Compound & Case & Method & Remark & min(a$_{pc}$, b$_{pc}$, c$_{pc}$) [Å] & Intermediate pseudo-cubic cell parameter [Å] & max(a$_{pc}$, b$_{pc}$, c$_{pc}$) [Å] \\
\hline
tetragonal P42/nmc HfO$_{2}$ with Sn substituting 6.25% of the cations & in-plane lattice fixed to the polar phase's (001) plane at 0% biaxial strain, most stable orientation of this phase, one Hf$_{30}$Sn$_{2}$O$_{64}$ special quasirandom structure & DFT-LDA & not checked against measurements; the tetragonal cell is distorted, and is tetragonal only on average & 4.977 & 5.035 & 5.186 \\